DFT results

* clean copper (111) surface, reaction HfCl4 → HfCl3* + Cl* at a full inhibitor layer of 2,2,6,6-tetramethyl-3,5-heptanedione (enol) (bound by Hthd → C11H19O2* + ½ H2; 1.3 per nm²), supercell area 1.48 nm², p<sub>gas</sub> = 10 Pa: transition-state theory on optB88-vdW//r2SCAN+rVV10 (remark: not checked against measurements; an unconfirmed saddle; includes a rearrangement of the surface; the inhibitors move aside, over an unknown barrier; with estimated vibrations) log10(k<sub>rev</sub>/s⁻¹) at 250 °C 8.6, log10 of the probability of reaction per gas-surface collision at 250 °C 0.0
* clean tungsten (110) surface, reaction HfCpCl3 → C5H4Cl3Hf* + H* (by C-H scission; HfCpCl3 = trichloro(cyclopentadienyl)hafnium), supercell area 1.13 nm², p<sub>gas</sub> = 10 Pa: transition-state theory on r2SCAN+rVV10 (remark: this method missed its lab check on sticking probabilities; a lower path may exist; with estimated vibrations) log10(k<sub>rev</sub>/s⁻¹) at 250 °C 1.5, log10 of the probability of reaction per gas-surface collision at 250 °C 0.0
* amorphous Si<sub>3</sub>N<sub>4</sub> surface with 4.3 NH<sub>2</sub> nm⁻² and 4.3 NH nm⁻², reaction [C5H7O2]* + Mo(C6H6)2 → [C5H7O2]Mo(C6H6)* + C6H6 at a full inhibitor layer of acetylacetone (enol) (bound by Hacac + NH2* → C5H7O2* + NH3; 3.4 per nm²), supercell area 1.16 nm², p<sub>gas</sub> = 10 Pa: transition-state theory on r2SCAN+rVV10 (remark: not checked against measurements; from a constrained structure, not a true saddle; its edge-sharing tetrahedra may be unusually reactive; one patch of a glass that a learned potential made; the slab has a lower form; the top may be a constrained point on the way into the layer; with estimated vibrations) log10(k<sub>rev</sub>/s⁻¹) at 250 °C 8.8
* a-SiO<sub>2</sub> with an OH site density of 4.1 sites/nm², reaction O-H* + Hf(OtBu)4 → O-Hf(OtBu)3* + tBuOH (Hf(OtBu)4 = tetrakis(tert-butoxo)hafnium) at a full inhibitor layer of bis(dimethylamino)dimethylsilane (bound by SiMe2(NMe2)2 + H* → SiC4H12N* + C2H7N; 2.1 per nm²), less one molecule per cell,, supercell area 1.45 nm², p<sub>gas</sub> = 10 Pa: transition-state theory on r2SCAN+rVV10 (remark: not checked against measurements; one patch of a glass that a learned potential made; the reference layer relaxed to a lower form; the slab has a lower form; with estimated vibrations) log10(k<sub>rev</sub>/s⁻¹) at 250 °C 9.4, E<sub>a</sub> for desorption of the gaseous product (Arrhenius, 250 °C) 0.26 eV, lg(A/s⁻¹), desorption of the gaseous product, T = 250 °C 14.5, base-10 logarithm of the product desorption rate constant in s⁻¹ at 250 °C 12.1, log10 of the probability of reaction per gas-surface collision at 250 °C -5.0
* bare (100) face of TiN, reaction TiCl4 → TiCl3* + Cl* at a full inhibitor layer of butanethiol (bound by BuSH → C4H9S* + ½ H2; 5.6 per nm²), supercell area 1.78 nm², p<sub>gas</sub> = 10 Pa: transition-state theory on rev-vdW-DF2//r2SCAN+rVV10 (remark: not checked against measurements; from a constrained structure, not a true saddle; other bonds change too; the inhibitors move aside, over an unknown barrier; the reference layer relaxed to a lower form; the top may be a constrained point on the way into the layer; with estimated vibrations) log10(k<sub>rev</sub>/s⁻¹) at 250 °C 0.2
* bare Mo(110), reaction Mo-[C3H7Si]* + MoCl5 → Mo-MoCl4* + [C3H7Si]Cl at a full inhibitor layer of trichloro(propyl)silane (bound by Si(nPr)Cl3 → SiC3H7* + 3 Cl*; 2.0 per nm²), 1.54 nm² cell, gas at 10 Pa: transition-state theory on optB88-vdW//r2SCAN+rVV10 (remark: not checked against measurements; a higher saddle may lie on the way; from a constrained structure, not a true saddle; other bonds change too; with estimated vibrations) log10(k<sub>rev</sub>/s⁻¹) at 400 °C 3.8
* a-HfO<sub>2</sub> with an OH site density of 6.7 sites/nm², reaction O-H* + SiMe2(nBu)(NMe2) → O-SiMe2(nBu)* + HNMe2 (SiMe2(nBu)(NMe2) = butyl(dimethylamino)dimethylsilane), supercell area 1.19 nm², p<sub>gas</sub> = 10 Pa: transition-state theory on optB88-vdW//r2SCAN+rVV10 (remark: r2SCAN+rVV10 missed its lab check on sticking probabilities; one patch of a glass that a learned potential made) log10(k<sub>rev</sub>/s⁻¹) at 250 °C -6.5, log10 of the probability of reaction per gas-surface collision at 250 °C -5.4
* a-Al<sub>2</sub>O<sub>3</sub> with an OH site density of 7.2 sites/nm², reaction O-H* + Mo(NtBu)2(NMe2)2 → O-Mo(NtBu)2(NMe2)* + HNMe2 (Mo(NtBu)2(NMe2)2 = bis(tert-butylimido)bis(dimethylamido)molybdenum) at a full inhibitor layer of bis(dimethylamino)dimethylsilane (bound by SiMe2(NMe2)2 + H* → SiC4H12N* + C2H7N; 1.8 per nm²), supercell area 1.11 nm², p<sub>gas</sub> = 10 Pa: transition-state theory on optB88-vdW//r2SCAN+rVV10 (remark: not checked against measurements; an unconfirmed saddle; one patch of a glass that a learned potential made; the slab has a lower form; with estimated vibrations) log10(k<sub>rev</sub>/s⁻¹) at 250 °C 9.6, log10 of the probability of reaction per gas-surface collision at 250 °C -13.3
* clean ruthenium (0001) surface, reaction RuCp2 → C10H9Ru* + H* (by C-H scission; RuCp2 = bis(cyclopentadienyl)ruthenium), supercell area 1.01 nm², p<sub>gas</sub> = 10 Pa: transition-state theory on rev-vdW-DF2//r2SCAN+rVV10 (remark: this method missed its lab check on sticking probabilities; a higher saddle may lie on the way) log10(k<sub>rev</sub>/s⁻¹) at 250 °C 7.9, log10 of the probability of reaction per gas-surface collision at 250 °C 0.0